Calculated properties

r2SCAN+U gives tetragonal Cu2NbNdO8Sr2 (space group I4/mcm, no. 140) (remark: 4f levels left out) a computed least direct gap of 1.63 eV.

HSE06 predicts that orthorhombic Ca4S2Sb (space group Cmcm, no. 63) has a computed least direct gap of 0.90 eV and a computed band gap with spin-orbit coupling of 0.71 eV.

HSE06 gives triclinic C10H18AgN3O6 (space group P-1, no. 2) a computed least direct gap of 2.00 eV and a computed band gap with spin-orbit coupling of 2.00 eV.

r2SCAN+rVV10 gives CsRb2YBr6 (space group P21/c) a computed least direct gap of 4.97 eV.

GW (G0W0 from r2SCAN) gives clinopyroxene O3SiZn (space group C2/c, no. 15) a computed least direct gap of 6.86 eV, a quasiparticle weight at valence top of 0.80, a quasiparticle weight at conduction bottom of 0.86, a computed band gap with spin-orbit coupling of 6.63 eV and a computed least direct gap with spin-orbit coupling of 6.86 eV.

HSE06 predicts that kesterite Ag2S4SnZn has a computed least direct gap of 1.64 eV, a computed band gap with spin-orbit coupling of 1.63 eV and a computed least direct gap with spin-orbit coupling of 1.63 eV.

HSE06 predicts that CaIrO4 (space group Pc) has a computed least direct gap of 1.07 eV.

HSE06 predicts that monoclinic CsMgNaO2 (space group C2/c, no. 15) has a computed least direct gap of 4.74 eV and a computed band gap with spin-orbit coupling of 4.68 eV.

HSE06 predicts that orthorhombic Al2CeGdO6 (space group Imm2, no. 44) has a computed least direct gap of 3.69 eV.

HSE06 predicts that monoclinic CoI4K2 (space group P21/m, no. 11) has a computed least direct gap of 3.43 eV and a computed band gap with spin-orbit coupling of 3.19 eV.

HSE06 gives tetragonal BeH4O4Sr (space group I41/acd, no. 142) a computed least direct gap of 6.18 eV and a computed band gap with spin-orbit coupling of 6.18 eV.

HSE06 gives tetragonal Cs5IP2 (space group I4/mcm, no. 140) a computed least direct gap of 1.04 eV, a computed band gap with spin-orbit coupling of 0.78 eV and a computed least direct gap with spin-orbit coupling of 1.03 eV.

HSE06 predicts that triclinic La2O9Tc2 (space group P-1, no. 2) has a computed least direct gap of 1.01 eV.

HSE06 gives monoclinic NiO3Si (space group C2/c, no. 15) a computed least direct gap of 4.92 eV.

HSE06 predicts that Mg2HfSnN4 (space group P2/m) has a computed least direct gap of 2.88 eV, a computed band gap with spin-orbit coupling of 2.81 eV and a computed least direct gap with spin-orbit coupling of 2.84 eV.

HSE06 gives Ba2Mg(BO3)2 (space group R-3m) a computed least direct gap of 6.61 eV and a computed band gap with spin-orbit coupling of 6.62 eV.

HSE06 predicts that triclinic Cl8Np2Rb (space group P-1, no. 2) has a computed least direct gap of 0.50 eV.

HSE06 gives tetragonal AlAt4Cu (space group I-4, no. 82) a computed least direct gap of 2.61 eV, a computed band gap with spin-orbit coupling of 1.72 eV and a computed least direct gap with spin-orbit coupling of 1.72 eV.

HSE06 gives monoclinic Ba20O48PtRu11 (space group Pm, no. 6) a computed least direct gap of 1.88 eV.

HSE06 predicts that trigonal CsO3SeTl (space group P-3m1, no. 164) has a computed least direct gap of 3.87 eV, a computed band gap with spin-orbit coupling of 3.59 eV and a computed least direct gap with spin-orbit coupling of 3.62 eV.

HSE06 gives orthorhombic O7ReSm3 (space group Amm2, no. 38) (remark: 4f levels left out) a computed least direct gap of 1.79 eV.

HSE06 gives monoclinic Cl4CuKRb (space group P21/m, no. 11) a computed least direct gap of 2.46 eV.

HSE06 predicts that rhombohedral CuO6Rh3 (space group R3, no. 146) has a computed least direct gap of 0.80 eV.

HSE06 predicts that graphitic OZn has a computed least direct gap of 2.80 eV and a computed band gap with spin-orbit coupling of 2.72 eV. Experiment gives OZn (P63mc) a band gap of 3.3 eV (298 K).